crystal	symmetry	case	theory	incompressibility [GPa]	experiment
YSc₃O₆	R3̄	-	DFT-r2SCAN	145	-
Rh₇Zn	Fm3̄m	-	PET-OMat-S (machine-learned potential)	227	-
Hf₆CoTe₂	P6̄2m	-	PET-OMat-S (machine-learned potential)	114	-
MgMn₂SSe₂	Imm2	on the lattice of MgZn2SSe2	DFT-HSE06	76	-
Br	P2₁/c	-	r2SCAN+D3(BJ)	12	Br2 (solid, Cmce): bulk modulus 12.2 GPa
HfCoSi	R3̄m	on the lattice of VCoSi	DFT-r2SCAN	310	-
Co₂CuAl₄	C2/m	-	DFT-r2SCAN	111	-
HfRh	P4/mmm	on the lattice of TiRh	DFT-HSE06	356	-
Ga5C3N	P63mc	on the lattice of Al5C3N	DFT-PBEsol	207	-
AgCd₂AlS₄	I4̄2m	-	PET-MAD-S 1.6+D3(BJ) (machine-learned potential)	65	-
MnFe₅	Amm2	-	PET-OMat-S (machine-learned potential)	213	-
Cu₇Pb	Fm3̄m	-	DFT-r2SCAN	130	-
NbW₄	I4/m	-	DFT-HSE06	298	-
CsKCdPb	Ama2	-	PET-OMat-S (machine-learned potential)	9	-
CaYAg2Ga4	Amm2	-	PET-MAD-S 1.6 (machine-learned potential)	72	-
TiOF₂	P4/mmm	-	DFT (LDA)	153	-